First-principles data

r²SCAN gives a Ga atom (bonded to 6 O; 3.89 Å from the defect) at interstitial H (charge -1; as H on metal; nearest metals Zn at 1.7 Å, Zn at 1.7 Å, Ga at 3.1 Å, Ga at 3.2 Å and Ga at 3.4 Å) in amorphous ternary oxide containing gallium and zinc in a mole ratio of 1 to 1 (remark: not checked against measurements; a learned potential made the glass; usually not the lowest form at this charge; without the cell's charged background, about 0.2 eV higher per unit of positive charge; with the core hole its sign may differ) an initial-state Ga 1s binding-energy shift (relative to its element's mean in the defect-free film) of -0.09 eV and an initial-state Ga 1s binding-energy shift (relative to the same atom without the defect) of -0.13 eV.

DD-r2SCAN gives N on O's site next to N on O's site in MgO (space group Fm-3m) (in its lowest form at each charge) (remark: the supercell may bias an open shell's anisotropy; not checked against measurements) a lowest principal value of the elastic dipole (positive if it expands the crystal) (charge +2, Fermi level at the valence band top) of 6.7 eV, a middle principal value of the elastic dipole (positive if it expands the crystal) (charge +2, Fermi level at the valence band top) of 12.7 eV and a highest principal value of the elastic dipole (positive if it expands the crystal) (charge +2, Fermi level at the valence band top) of 28.1 eV.

PBEsol predicts that the band of the bend of SiH bonded to three Si (2 modes per cell) at the reacting site after the step SiH4(g) → SiH3* + H* (at neighbouring atoms of two dimers in one row (bare Si and bare Ge)) on clean 2×1-reconstructed Si(001) surface (2.4 nm² supercell) (remark: not checked against measurements; the product may have lower forms) has an infrared intensity (per cell, field normal to the surface) of 0.0 km/mol.

r2SCAN ΔSCF on HSE06 geometries predicts that an In atom (bonded to 5 O at 2.06 to 2.31 Å; 2.4 Å from the defect's centre; 4.5 Å into the amorphous InGaZnO4 from the interface) at C on O's site with added H (charge +7; 4.5 Å into the amorphous InGaZnO4 from the interface) in a stack of SiO$_2$ on InGaZnO$_4$ (both amorphous) (remark: atoms' shifts narrowly missed their lab check; one small model of the interface; includes a wider rearrangement of the stack; an unsure alignment; atoms move off their sites) has a core-level In 3d binding-energy shift (relative to the same atom without the defect) of 1.10 eV.

one-shot HSE06 on r2SCAN+rVV10 orbitals and geometries predicts that a self-supporting (101)-cut sheet of tetragonal anatase (I41/amd) TiO$_2$ made up of 4 layers of cations (p(2×1), both faces with 1 O replaced by 2 Cl apiece, per 39 Å² cell) (remark: this method missed its lab check; the k-mesh can miss a band edge) has an ionisation energy (from the bulk band edge, mean of both faces) of 9.50 eV.

optB88-vdW on rev-vdW-DF2 geometries gives an ordered monolayer of the alkyne C8H6 (R-C≡CH → RCC* + ½ H2, R = phenyl) on bare (110)-oriented NiAl surface (remark: this kind of calculation missed its lab check) a packing density with the lowest energy per molecule (out of 3.46 and 4.33) of 4.33 molecules/nm².

ωB97X-D3(BJ) gives an intermediate of the gas-phase addition Nb((CH3)3CN)(N(CH3)2)3 + BCl3 → Nb(BCl2NC(CH3)3)(N(CH3)2)3Cl (singlet, with both the reactant and the product bonds) a B-Cl distance (bond that the reaction breaks) of 1.97 Å, a B-Cl Mayer bond order (bond that the reaction breaks) of 0.74, a Nb-Cl distance (bond that the reaction forms) of 2.62 Å, a Nb-Cl Mayer bond order (bond that the reaction forms) of 0.62, a B-N distance (bond that the reaction forms) of 1.50 Å and a B-N Mayer bond order (bond that the reaction forms) of 0.99.

PBEsol predicts that the band of the bend of OH bonded to Si (mixed with the motion of the slab's own bonds; Si-O stretch of OH bonded to Si; the lower in wavenumber of 2 such; 2 modes per cell) at the reacting site after the step O-HfCl3* + HCOOH → O-HfCl2(O2CH)* + HCl (earlier: HfCl4 binds at O-H and loses Cl as HCl) on SiO$_2$(101) (α-cristobalite, 4.9 single silanols/nm²) (1.6 nm² supercell) (remark: not checked against measurements; another conformer than in r2SCAN+rVV10; the product may have lower forms; less sure, as it couples to atoms that were held; rough, from few k-points) has an infrared intensity (per cell, summed over both in-plane directions) of 340 km/mol.